The (11-20) face of InGaAlAs<sub>3</sub> (space group P3m1) (d<sub>slab</sub> = 4.1 Å) was studied in DFT-PBE, where its electron affinity equals 3.62 eV.

Within DFT (LDA), a (110) slab of CoTi (thickness ~8 Å, Ga replacing the outermost Ti atoms) is found to have a density of states within about 0.2 eV of the Fermi level of 0.989 states/eV per atom and a largest spin moment on one atom of 0.001 μB.